HgOsO4 [C2/c]
functional: r2SCAN+rVV10
DOS at E_F with SOC: 0.38 per eV per atom

rock-salt LiH
functional: HSE06
theoretical E_g^dir: 3.97 eV
theoretical band gap including spin-orbit coupling: 3.97 eV

monoclinic PbCdCl4 [C2/m]
functional: r2SCAN+rVV10
electron effective mass: 0.70 mₑ

orthorhombic MnSn2SbTe5 [Cmc2_1]
functional: r2SCAN+rVV10
average volume of manganese atoms by Bader partitioning: 14.2 Å^3
average volume of tin atoms by Bader partitioning: 27.9 Å^3
average volume of antimony atoms by Bader partitioning: 27.7 Å^3
average volume of tellurium atoms by Bader partitioning: 36.4 Å^3

tetragonal RhZn4 [I4/m]
functional: r2SCAN
real permittivity ε′ at 633 nm: -3.3
imaginary part of the dielectric constant at a wavelength of 633 nm: 21

monoclinic Y2MgPtO6 [P2_1/c]
functional: r2SCAN shifted to the HSE06 gap
refractive index at 47° from [001] at a wavelength of 589 nm: 2.15
n(589 nm) at 12° from the a axis: 2.17
refractive index for 589 nm light polarised parallel to the b-axis: 2.20

normal spinel Mg2TiO4
functional: r2SCAN
average volume of magnesium atoms by Bader partitioning: 4.5 Å^3
average volume of titanium atoms by Bader partitioning: 8.2 Å^3
average volume of oxygen atoms by Bader partitioning: 14.1 Å^3

monoclinic NaGe [C2/c]
functional: r2SCAN shifted to the HSE06 gap
theoretical absorption onset relative to the band gap: 0.28 eV
optical absorption edge at 10 μm⁻¹ (direct transitions only): 1.87 eV
α_dir(589 nm): 21 per μm
theoretical maximum power conversion efficiency of a 0.5 μm thick solar cell from direct absorption: 25.5 %

monoclinic Li2ScNpS4 [P2/m]
functional: r2SCAN
principal component of the electric field gradient at the scandium site: -0.81 ×10²¹ V/m²
EFG asymmetry parameter η at the Sc site: 0.80
Sc NQCC (absolute value): 4.30 MHz
max. NQR freq. (Sc): 0.858 MHz

hexagonal TmRu2 [P6_3/mmc]
functional: r2SCAN
reflectivity at 450 nm: 60 %
reflectivity at 550 nm: 65 %
reflectivity at 633 nm: 66 %
reflectivity at 650 nm: 66 %

BaTm2CuO5 [Pnma]
functional: r2SCAN
electron effective mass: 13.00 mₑ

Ti2TaNb [Cmcm]
functional: r2SCAN
imaginary part of the interband dielectric function at 3 eV: 16
imaginary part of the interband dielectric function at 5 eV: 13